First-principles data

When YCF₂ (R-3m) is calculated with HSE06 hybrid DFT, the computed band gap is 5.5 eV.

When Na2SrPdBi4 (P4/nmm) is calculated with the learned potential PET-MAD, at its own relaxed structure and not DFT's, the volume in a learned potential, at its own relaxed structure is 28.53 Å³ per atom, the formation energy in a learned potential, at its own relaxed structures is -0.521 eV per atom and the energy above rivals in a learned potential, at its own relaxed structures is 16 meV per atom.

When Zr7Rh3 (P63mc) is calculated with r2SCAN meta-GGA, the Fermi velocity is 1.56 10⁵ m/s.

We ran r2SCAN meta-GGA on TlZr (P4/mmm) and found that its density is 10.90 g/cm³, its energy above competing phases is -9 meV/atom, its cohesive energy is 4.05 eV/atom and its states at Fermi level is 0.58 per eV per atom.

When cesium selenocyanate (P4mm) is calculated with r2SCAN, of the electrons alone, at long wavelengths, the birefringence is 0.329 and the refractive index is 1.692.

When CdHg₂ (I4/mmm) is calculated with rev-vdW-DF2, the formation energy is 0.0 eV per atom.

We ran a learned potential, harmonic, on a structure that the potential relaxed and DFT didn't on Tl₅K₆Rb₄Cl₁₅ (C2/m) and found that its lowest optical phonon at Γ (negative if imaginary) by a learned potential is 24 cm⁻¹, its highest phonon at Γ without the LO shift by a learned potential is 182 cm⁻¹, its lowest phonon among the waves that double the cell (negative if imaginary) by a learned potential is 11 cm⁻¹, its most imaginary phonon (negative, or 0 if there is none) by a learned potential is 0 cm⁻¹, its top of the phonon spectrum by a learned potential is 197 cm⁻¹ and its mean phonon frequency by a learned potential is 99 cm⁻¹.

When LaMgPt (P-62m) is calculated with r2SCAN, from the Fermi surface, the mean plasma frequency is 3.21 eV.

We ran r2SCAN+rVV10 on Bi₂PdYLi₃ (R3m) and found that its density is 7.17 g/cm³, its energy above competing phases is 104 meV/atom and its cohesive energy is 3.38 eV/atom.

We ran r2SCAN+rVV10 on AlAgSiTe₄ (I-4) and found that its density is 5.26 g/cm³, its energy above competing phases is -7 meV/atom and its cohesive energy is 3.38 eV/atom.

We ran r2SCAN, for the best-conducting or the mean polarisation on SnLi₃ (P6₃/mmc) (remark: above a zero of ε1 at 2.06 eV that is too damped to count) and found that its energy of the lowest plasmon for the best-conducting or the mean polarisation is 11.67 eV.

When Th₂O₃Br₂ (R-3m) is calculated with r2SCAN meta-GGA, the formation energy is -3.3 eV per atom.